Calculated properties

With LDA on rescaled PBEsol geometries, we obtain for the (4 3 -1)-oriented surface of MoSi<sub>2</sub> (moly disilicide) (C11b structure, unreconstructed, vicinal to (110), third lowest-energy edge termination in PBEsol at midway chemical potentials, whose least coordinated atom is Mo with 5 neighbours, with 1 fewer Si atom per period than the crystal and its terraces would have) (remark: not checked against measurements) a γ<sub>surf</sub> (chemical potentials midway between the pure elements' limits) of 2.91 J m-2.

Calculations on an O atom (neighbours Ga at 1.84 Å (which has 4 O), Ga at 1.88 Å (4 O), Zn at 2.06 Å (4 O), Zn at 2.44 Å (4 O)) in amorphous In-Ga-Zn oxide (In:Ga:Zn = 1:1:2) (defect-free, quenched sample 5) with HSE06 ΔSCF on r2SCAN geometries (remark: not checked against measurements; a learned potential made the glass) yield an O 1s BE shift vs. mean O BE of the defect-free film of 0.84 eV.

Calculations on H/β-Ga<sub>2</sub>O<sub>3</sub>(010) (reconstructed, no other adsorbates, H coverage 2.9 nm⁻²) (A = 1.37 nm² per surface cell) with r2SCAN+rVV10 (remark: a rebuilt layer, which a real surface needn't reach) yield a modification-induced vacuum level shift, measured against the potential deep inside the slab of -0.88 eV.

With transition-state theory on rev-vdW-DF2//r2SCAN+rVV10, we obtain for the reaction [C6H17N2Si]* + Ru(PhEt)(Et-chd) → [C6H17N2Si]Ru(PhEt)* + Et-chd (Ru(PhEt)(Et-chd) = (1-ethyl-1,4-cyclohexadiene)(ethylbenzene)ruthenium) at a full inhibitor layer of bis(dimethylamino)dimethylsilane (bound by SiMe2(NMe2)2 → SiC6H17N2* + ½ H2; 1.9 per nm²) on Ru (0001), bare (1.57 nm² supercell, gas pressure 10 Pa) (remark: not checked against measurements; from a constrained structure, not a true saddle; the separated products may be too high; with estimated vibrations) a log10 of the net turnover frequency in s⁻¹ at 150 °C, neglecting competing reactions of -27.4, a log10 of the net turnover frequency in s⁻¹ at 250 °C, neglecting competing reactions of -22.2 and a log10 of the net turnover frequency in s⁻¹ at 350 °C, neglecting competing reactions of -18.6.

With RPBE//rev-vdW-DF2, we obtain for NH<sub>2</sub> adlayer on the Hf/N-terminated HfN(100) surface (lateral cell area: 1.03 nm²) (remark: not checked against measurements; the program warned about an electronic state) an adsorbate formation energy averaged over the layer, 1.0 nm⁻², with chemical potentials set by NH<sub>3</sub>(g) and H<sub>2</sub>(g) of -0.69 eV, an adsorbate formation energy averaged over the layer, 7.8 nm⁻², with chemical potentials set by NH<sub>3</sub>(g) and H<sub>2</sub>(g) of -0.84 eV, an adsorbate formation energy averaged over the layer, 9.7 nm⁻², with chemical potentials set by NH<sub>3</sub>(g) and H<sub>2</sub>(g) of -0.74 eV and an adsorbate formation energy averaged over the layer, 11.7 nm⁻², with chemical potentials set by NH<sub>3</sub>(g) and H<sub>2</sub>(g) of -0.57 eV.

With PBEsol ΔSCF on r2SCAN+rVV10 geometries, we obtain for a surface Co atom (bonded to H and 9 Co; level with the adsorbate-free surface's top heavy atom; one of 2 alike) beside reacted MeSH (split into CH3S (on Co) and H (on Co)) on bare (0001)-oriented cobalt surface (adsorption density 1.19 nm⁻²) (remark: its lab check passed, but had no case like this; its calibration, in a metal, may not carry over; other products may be lower; about the mean of a spin-split line) an E<sub>B</sub>(Co 2p3/2) (E<sub>F</sub> = 0, calibrated to one experimental line) of 778.19 eV.

With r2SCAN+rVV10, we obtain for a substrate-free ZrO<sub>2</sub> film with a thickness of 5 cation layers, cut parallel to the (111) plane of the polar Pca21 crystal (bare slab, polar direction along c) (remark: not checked against measurements; includes the effect of the field from its faces' net charge) an excess stress per surface in the direction of the 7.17 Å cell edge (positive values tensile) of 2.86 N/m, an excess stress per surface transverse to the 7.17 Å cell edge (positive values tensile) of 2.65 N/m and an absolute excess shear stress per surface along the 7.17 Å lattice vector of 0.42 N/m.

Calculations on the ligand exchange reaction [Al(H<sub>2</sub>O)<sub>6</sub>]³⁺ + C<sub>3</sub>H<sub>6</sub>NO<sub>2</sub>⁻ → [Al(C<sub>3</sub>H<sub>7</sub>NO<sub>2</sub>)(OH)(H<sub>2</sub>O)<sub>4</sub>]²⁺ + H<sub>2</sub>O in water (ligand, in any protonation state: β-alaninate) with r2SCAN-D4/SMD//B3LYP-D4 with 12 explicit outer waters (remark: the same calculation in ωB97M-V/SMD missed its lab check; the method's mean absolute error on like measurements is 1.9 log units) yield a log K for binding at 25 °C of 5.4.

Calculations on the nitrogen–copper complex (N<sub>O</sub>–Cu<sub>i</sub>) in α-quartz silicon(IV) oxide (P3<sub>2</sub>21, No. 154) (charge -1, spin 1/2, about C1 symmetry, nucleus: Si with 4 O at 1.65 to 1.74 Å and 1 Cu at 2.31 Å, 2.31 Å from the atom with the most spin) with r2SCAN on HSE06 geometries (remark: this charge is never the stable one) yield a Voronoi spin population of the atom of 0.233 electrons.

Calculations on 1/2[1-10](111) slip in GaSb (gallium(III) antimonide) (F-43m, No. 216) (shuffle set) with DFT-r2SCAN (remark: not checked against measurements) yield an unstable SFE with out-of-plane relaxation only of 1058 mJ/m², a u<sub>max</sub>/u<sub>slip</sub> on the γ-line, with relaxation only perpendicular to the slip plane of 0.5 and a τ<sub>max</sub> (relaxed only along the normal) of 8.41 GPa.

With optB88-vdW//rev-vdW-DF2, we obtain for scission of surface-bound Rh(CO)<sub>2</sub> into surface-bound Rh(CO) and CO on Rh(211) (remark: the same calculation in rev-vdW-DF2 missed its lab check) an activation energy (E<sub>a</sub>) relative to the adsorbed reactant state of 0.18 eV.

With DFT-r2SCAN, we obtain for a Zn atom (bonded to 4 O; to 5 O without the defect; 2.48 Å from the defect) at an O vacancy (charge 0; the missing O was bonded to 3 In and 1 Zn; nearest metals In at 1.5 Å, In at 2.0 Å, In at 2.4 Å, Zn at 2.5 Å and Zn at 3.1 Å) in amorphous InGaZnO4 (remark: not checked against measurements; a learned potential made the glass; with the core hole its sign may differ) an initial-state contribution to the Zn 1s binding energy shift from the average over Zn atoms in the defect-free film of 0.44 eV and an initial-state Zn 1s core-level shift (CLS) from the same atom's binding energy in the pristine structure of 0.42 eV.

Calculations on O vacancy with 2 added H atoms near the amorphous Al<sub>2</sub>O<sub>3</sub>/amorphous InGa<sub>3</sub>Zn<sub>2</sub>O<sub>8</sub> interface (1.1 Å deep in a-InGa<sub>3</sub>Zn<sub>2</sub>O<sub>8</sub>, measured from interface 1) with DFT-HSE06 (remark: one site in one model) yield a total spin magnetisation in charge state 0 of 0.00 μ_B.

With r2SCAN+rVV10, we obtain for one Xe atom in OSG (SiCOH) with a Si-CH<sub>2</sub>-Si to Si-O-Si ratio of 1:3 (Si<sub>32</sub>C<sub>16</sub>O<sub>48</sub>H<sub>32</sub> cell) (at the bottleneck window of one cell, a ring made up of 10 Si, 3 C and 7 O, centered 1.27 Å from the nearest atom of the guest-free glass, shortest contact r(Xe···H) = 2.57 Å) (remark: not checked against measurements; the glass is a bond-switching model) an E<sub>a</sub> for permeation (highest transition state on the easiest route through the glass vs. the free gas) of 1.97 eV, a diffusion activation energy E<sub>D</sub> (maximum along the most favourable pathway through the glass, measured from the most stable site) of 2.33 eV and a ZPVE contribution to the permeation energy barrier of 0.01 eV.

Calculations on HfO<sub>2</sub>:Ce (Pca2₁, Ce on 25% of cation sites) (zero external stress, single Hf<sub>24</sub>Ce<sub>8</sub>O<sub>64</sub> SQS cell, concerted ferroelectric switching by O migration across the cation layers via Pbcm) with DFT (LDA) (remark: not checked against measurements) yield a switching barrier E<sub>b</sub> of 152.9 meV per formula unit, a ΔE(reversed − initial), same dopant site occupancy of 2.1 meV per formula unit and a half of the polarisation reversal 2P_s along the c-axis of 78.4 μC cm⁻².

With PBEsol ΔSCF on r2SCAN geometries, we obtain for the silicon–hydrogen complex (Si<sub>Hf</sub>–H<sub>i</sub>) in monoclinic hafnium(IV) oxide (charge +1, atom: Si with 4 O at 1.63 to 1.69 Å, part of the defect) (remark: such values missed their lab check; the frozen core may make Si's shifts 10 to 20% too large) a Si 2p binding energy minus that of silicon substituting for hafnium in charge state 0 of 0.01 eV.